orthorhombic MnFePdNi<sub>5</sub> (Amm2); DFT-LDA; density of states within about 0.2 eV of the Fermi level: 0.820 states/eV per atom; spin polarisation near the Fermi level: -31.24 %; largest spin moment on one atom: 3.259 μB
orthorhombic CaAg<sub>2</sub>GeO<sub>4</sub> (I222); DFT (PBEsol); density of states within about 0.2 eV of the Fermi level: 0.075 states/eV per atom
orthorhombic Zr<sub>3</sub>Sn<sub>3</sub>Ta<sub>2</sub>N<sub>2</sub> (Fmmm); hybrid DFT (HSE06); density of states within about 0.2 eV of the Fermi level: 0.400 states/eV per atom
Cu4In3Sn3 (P3m1), on the lattice of Au4In3Sn3; BEEF-vdW (remark: doubtful); density of states within about 0.2 eV of the Fermi level: 0.388 states/eV per atom